formula  system  functional  remark  transition level above valence band of amorphous SiO2 (+1/0) [eV]  transition level below conduction band of amorphous SiO2 (+1/0) [eV]
substitutional oxygen on the carbon site in the vicinity of the polar-face 4H-SiC/SiO2 interface  0.5 Å into the 4H-SiC from interface 1, the Si face, (0001), of 4H-SiC against SiO2, at a site bonded to 4 Si  DFT-HSE06  one site in one model; its depth differs with its charge; this method missed its lab check  4.15  3.32